Simulation summary

With HSE06, we obtain for an O2_i molecule in a-In-Ga-Zn-O at an In:Ga:Zn atomic ratio of 4:1:1 (relative to O2 gas with EF at the conduction band minimum, for a void-adjacent site whose q = 0 configuration is triplet O2 with neither O metal-bound) (remark: a learned potential made the glass; not checked against measurements, and a related check on crystals missed; without dispersion; one site in one model) a charged-state formation energy (q = 0) of 0.65 eV, a charged-state formation energy (q = -1) of 0.10 eV and a charged-state formation energy (q = -2) of 0.28 eV.
With DD-PBE0, we obtain for fluorine incorporated in place of oxygen in an amorphous oxide of In, Ga and Zn in the atomic ratio 1:1:2 (site: O, original coordination: 2 Ga (1.80, 1.88 Å) + 1 Zn (1.96 Å), Fermi level: CBM, reference states: ½F2 and ½O2) (remark: a learned potential made the glass; not checked against measurements; one site in one model) a charged-state formation energy (q = +1) of 0.36 eV and a charged-state formation energy (q = -1) of 0.46 eV.
With HSE06, we obtain for oxygen interstitial (O_i) in amorphous In-Ga oxide with In:Ga = 3:1 (at a site where it rests at charge 0 as a peroxide ion, with O bonded to In at 2.12 Å, In at 2.13 Å, In at 2.63 Å, and O bonded to In at 2.16 Å, In at 2.41 Å, In at 2.54 Å, Fermi level at the conduction band minimum, against ½O2) (remark: a learned potential made the glass; not checked against measurements, and a related check on crystals missed; one site in one model) a charged-state formation energy (q = 0) of 0.88 eV and a charged-state formation energy (q = -2) of -0.14 eV.
With rev-vdW-DF2, we obtain for OH(ads) on Ir(111) (remark: this method missed its lab check) a formation energy (reference species: H2O(g), H2(g)) of 0.20 eV.
With DD-PBE0, we obtain for interstitial F in amorphous In-Ga-Zn-O with an In:Ga:Zn atomic ratio of 10:1:1 (fluoride site at q = -1, F–In bond lengths 2.14, 2.52 and 2.54 Å, EF at the CBM, referenced to ½F2) (remark: a learned potential made the glass; not checked against measurements; one site in one model) a charged-state formation energy (q = -1) of -3.43 eV.
Calculations on CH2(ads) on Pt(111) with optB88-vdW//rev-vdW-DF2 (remark: the same calculation in rev-vdW-DF2 missed its lab check) yield a formation energy (reference species: CH4(g), H2(g)) of 0.77 eV.
Calculations on N on O's site in amorphous In-Ga-Zn oxide (In:Ga:Zn = 4:2:3) (at an O site originally bonded to Ga at 1.88 Å, Zn at 2.05 Å, Zn at 2.06 Å, In at 2.41 Å, Fermi level at the conduction band minimum, against ½N2 and ½O2) with DD-PBE0 (remark: a learned potential made the glass; not checked against measurements, and a related check on crystals missed; a single hole may be bound too weakly; one site in one model) yield a charged-state formation energy (q = 0) of 4.75 eV.
With rev-vdW-DF2, we obtain for Mo(HF)(NH)F adsorbed on Mo/N-terminated β-Mo2N(001) (remark: this method missed its lab check; some starts fell apart, so it may be short-lived) a formation energy ΔEf with respect to solid molybdenum and gaseous HF, NH3 and H2 of -1.86 eV.
Calculations on the V_O+H complex in a-InZnO with In:Zn = 1:1 (mean over sites, Fermi level at the conduction band minimum, against ½O2 and ½H2) with r2SCAN (remark: a learned potential made the glass; not checked against measurements) yield a charged-state formation energy (q = +1) of 2.56 eV.
Calculations on fluorine incorporated in place of oxygen in an amorphous In-Zn-O network (In-to-Zn ratio of 1 to 5) (mean over sites, Fermi level at the conduction band minimum, against ½F2 and ½O2) with HSE06 (remark: a learned potential made the glass; not checked against measurements; some of its traps are shallow in r2SCAN, and may ionise in a larger cell) yield a charged-state formation energy (q = -1) of 0.74 eV.
With RPBE//rev-vdW-DF2, we obtain for SiCl-precovered (5.4 nm⁻²), Si-terminated CoSi2(111) with adsorbed NH (cell cross-section 1.12 nm^2) (remark: the same calculation in rev-vdW-DF2 missed its lab check on clean surfaces) a formation energy (reference species: NH3(g), H2(g)) of 0.86 eV and a weakening of adsorption relative to the clean surface (positive if weaker) of 0.20 eV.
Calculations on HCO adsorbed on Ru(10-11) with optB88-vdW//rev-vdW-DF2 (remark: the same calculation in rev-vdW-DF2 missed its lab check) yield a ΔEf (vs. CH4(g), H2O(g), H2(g)) of 0.56 eV.
With HSE06 (relaxed in HSE06), we obtain for fluorine incorporated in place of oxygen in an amorphous oxide of In, Ga and Zn in the atomic ratio 2:3:1 (for EF at the conduction band minimum and ½F2 and ½O2 reservoirs, at the oxygen site formerly bound to gallium at 1.94 and 2.06 Å and indium at 2.23 and 2.37 Å) (remark: a learned potential made the glass; not checked against measurements; one site in one model) a charged-state formation energy (q = +1) of -0.77 eV and a charged-state formation energy (q = -1) of 0.76 eV.
Calculations on Ta(HI)(NH)I* on the N-terminated ε-TaN(10-11) surface with RPBE//rev-vdW-DF2 (remark: the same calculation in rev-vdW-DF2 missed its lab check) yield a formation energy ΔEf with respect to solid tantalum and gaseous HI, NH3 and H2 of -2.75 eV.
Calculations on interstitial O2 in amorphous In-Zn-O (In:Zn = 1:2) (at a site beside a void where it rests at charge -1 as a superoxide ion, with O bonded to Zn at 2.08 Å, Zn at 2.15 Å, Zn at 2.49 Å, and O bonded to In at 2.22 Å, In at 2.47 Å, Fermi level at the conduction band minimum, against O2 gas) with HISS (remark: a learned potential made the glass; not checked against measurements, and a related check on crystals missed; without dispersion; one site in one model; includes a lasting rearrangement of the glass) yield a charged-state formation energy (q = -1) of 0.24 eV.
Calculations on a substitutional chlorine impurity (Cl_O) in amorphous InGaZnO4 (on O site, pre-defect bond distances to Ga/Zn/Zn = 1.83/1.93/1.96 Å, EC − EF = 0, w.r.t. ½Cl2 and ½O2) with DD-PBE0 (remark: a learned potential made the glass; not checked against measurements; one site in one model; includes a lasting rearrangement of the glass) yield a charged-state formation energy (q = -1) of 2.85 eV.